r²SCAN gives Ni5RhGa2 (Pbam) a Ga 4p electron count per atom (filled states) of 2.4 and a normalized first moment of the occupied Ga 4p projected density of states about E_F of -4.23 eV.
r²SCAN predicts that MgIr2Zn3Ge2 (P3m1) has a compression modulus of 141 GPa.
r²SCAN gives RbK2Al3F12 (R-3m) a non-SOC r2SCAN band gap of 7.63 eV.
r²SCAN gives V14WMo (Cmmm) a single-crystal elastic constant C11 of 274 GPa, a single-crystal elastic constant C12 of 99.8 GPa, a single-crystal elastic constant C13 of 116 GPa, a single-crystal elastic constant C22 of 230 GPa, a single-crystal elastic constant C23 of 154 GPa and a single-crystal elastic constant C33 of 239 GPa.